First-principles data

formula & case & functional & d(In–P) for the bond to the leaving group [Å] & imaginary-mode frequency ν$_{i}$ (magnitude) [cm^-1] \\
\hline
first TS for hydrolysing the In-P bond of the In(OH)$_{2}$(H$_{2}$O)-PH$_{2}$ cluster, a model of InP, in acid with H$_{3}$O⁺ in water & 4 further explicit waters, etchant at 1 mol/L, hydrolysis; at this point: H transfer & B3LYP-D4/C-PCM & 2.528 & 1100 \\